| Compound | Symmetry | Theory | Wavelength at the reflectance minimum [nm] | Reflectivity at the dip wavelength [%] |
|---|---|---|---|---|
| Ag2Au3Zn6 | Cmmm | r²SCAN | 470 | 67 |
| NbPd3Pt4 | I4/mmm | r²SCAN | 470 | 59 |
| TaWCr2 | Fm-3m | r²SCAN | 740 | 53 |
| AuSn3As | C2/m | r2SCAN+rVV10 | 450 | 51 |